Simulation summary

Cu2Mo(NH3)4(CN)8 [Fdd2, orthorhombic] by r²SCAN+rVV10 → mean Bader basin volume (Cu) 10.9 Å³, mean Bader basin volume (Mo) 10.5 Å³, mean Bader basin volume (C) 10.0 Å³, mean Bader basin volume (N) 18.8 Å³, mean Bader basin volume (H) 4.0 Å³
Ba1 Co4 Cu4 O24 Sr7 [Cm, monoclinic] by r²SCAN+U → mean Bader basin volume (Ba) 19.4 Å³, mean Bader basin volume (Sr) 15.0 Å³, mean Bader basin volume (Cu) 7.1 Å³, mean Bader basin volume (Co) 6.7 Å³, mean Bader basin volume (O) 11.5 Å³
C3 Cs3 I1 O9 Pb2 [C2/m, monoclinic] by r²SCAN → mean Bader basin volume (Cs) 37.4 Å³, mean Bader basin volume (Pb) 27.1 Å³, mean Bader basin volume (C) 3.5 Å³, mean Bader basin volume (O) 16.5 Å³, mean Bader basin volume (I) 57.5 Å³
strontium zirconium tin oxide Sr2ZrSnO6 [Fm-3m, cubic] by r²SCAN → mean Bader basin volume (Sr) 17.2 Å³, mean Bader basin volume (Zr) 9.6 Å³, mean Bader basin volume (Sn) 9.2 Å³, mean Bader basin volume (O) 14.2 Å³
HfCu4Zn5 [P4/mmm] by r²SCAN → mean Bader basin volume (Hf) 16.2 Å³, mean Bader basin volume (Cu) 12.9 Å³, mean Bader basin volume (Zn) 13.4 Å³
cesium rubidium iodide CsRb4I5 [Immm, orthorhombic] by r²SCAN+rVV10 → mean Bader basin volume (Cs) 41.0 Å³, mean Bader basin volume (Rb) 31.2 Å³, mean Bader basin volume (I) 64.6 Å³
In-Ga compound InGa6 [P4/nbm, tetragonal] by r²SCAN → mean Bader basin volume (In) 23.5 Å³, mean Bader basin volume (Ga) 18.9 Å³
scandium rhodium gallium germanide Sc3RhGa3Ge2 [P-62m, hexagonal] by r²SCAN → mean Bader basin volume (Sc) 11.6 Å³, mean Bader basin volume (Rh) 21.5 Å³, mean Bader basin volume (Ga) 16.5 Å³, mean Bader basin volume (Ge) 24.7 Å³
Fe-Rh compound FeRh8 [I4/mmm, tetragonal] by r²SCAN → mean Bader basin volume (Fe) 10.0 Å³, mean Bader basin volume (Rh) 14.1 Å³
Ca-Ag-Zn-In compound CaAg2ZnIn [Imm2, orthorhombic] by r²SCAN → mean Bader basin volume (Ca) 15.2 Å³, mean Bader basin volume (Ag) 24.7 Å³, mean Bader basin volume (Zn) 20.2 Å³, mean Bader basin volume (In) 24.0 Å³
HfGa4Al [P21/m] by r²SCAN → mean Bader basin volume (Hf) 15.7 Å³, mean Bader basin volume (Ga) 18.6 Å³, mean Bader basin volume (Al) 13.9 Å³
rubidium barium plutonium oxide Rb4BaPu3O12 [R-3, rhombohedral] by r²SCAN+U → mean Bader basin volume (Rb) 23.9 Å³, mean Bader basin volume (Ba) 22.5 Å³, mean Bader basin volume (Pu) 14.2 Å³, mean Bader basin volume (O) 15.4 Å³